{"compound": "GaAl5As4Sb2", "space_group": "P2", "system": "Sn at the Al position (Sn_Al) (site 1 of 3), 1 of 10 replaced", "method": "PET-OMAD-S (machine-learned potential)", "ΔE_sub [eV]": 0.83}
{"compound": "Ge5Si4C", "space_group": "Imm2", "method": "DFT (r2SCAN)", "remark": "doubtful: the average over energy may be far from the value at the Fermi level itself, and can even change the other way", "density of states N(E) averaged over approximately E_F ± 0.4 eV [states/eV per atom]": 0.056}